Calculated properties

crystal, method, remark, result
junction between β-Ga1.75In0.25O3 and β-AlGa0.5In0.5O3 on a (001) β-Ga1.75In0.25O3 substrate, a dielectric-dependent hybrid + spin-orbit coupling, -, electron barrier from the first layer into the second 0.307 eV; computed first layer's gap 4.739 eV; computed second layer's gap 5.103 eV
tetragonal PbTiO₃ (100)/monoclinic BiSe₂ (100), r2SCAN+rVV10, -, work of separation 0.78 J/m²; shortest distance across 2.24 Å; interface dipole -0.84 eV
"RhSi on Si(111), with segregated Ba", r²SCAN, -, interface energy 0.69 J/m²
"tetragonal ZnSnAs₂ (100) covered by tetragonal ZnSnP₂ (100), coincidence cell 2", r2SCAN+rVV10 with dielectric-dependent hybrid r2SCAN band edges, not checked against measurements, valence offset (film less substrate) -0.40 eV; conduction offset (film less substrate) 0.75 eV
CoGa₃/AlAs (001) contact, r²SCAN, -, interface energy 1.00 J/m²
Ru₂Si/ZnO (000-1) contact, r²SCAN, -, interface energy -0.30 J/m²
Pd (111)/β-YF3-structured YF₃ (111) interface, r2SCAN+rVV10, -, spacing 2.06 Å
cubic ZrMo₂ (110)/orthorhombic Ca₂Si (011) interface, r2SCAN+rVV10 with HSE06 band edges, this method failed a lab check: a barrier's change between two metals on one substrate, electron barrier 0.30 eV; hole barrier 0.38 eV